Simulation summary

| Crystal | Case | Method | Remark | Electromechanical coupling kt² [%] |
|---|---|---|---|---|
| wurtzite GaN with Fe on 4.17% of the cation sites | stress-free, one quasi-random Ga46Fe2N48 cell | GGA-PBEsol | not checked against measurements | 1.4 |
| wurtzite ZnS with 50% Cd on the cation sublattice | no applied stress, one SQS realization with cell contents Zn24Cd24S48 | r²SCAN+rVV10 | not checked against measurements | 1.5 |
| wurtzite Zn0.67Mg0.33O with 16.7% Ca on the cation sublattice | no applied stress, one SQS realization with cell contents Zn24Mg16Ca8O48 | HSE06 hybrid DFT | not checked against measurements | 19.8 |
| wurtzite ZnS with Ca on 4.17% of the cation sites | stress-free, one quasi-random Zn46Ca2S48 cell | DFT-LDA | not checked against measurements | 0.9 |
| wurtzite ZnO with Co on 4.17% of the cation sites | stress-free, one quasi-random Zn46Co2O48 cell | HSE06 hybrid DFT | not checked against measurements | 7.1 |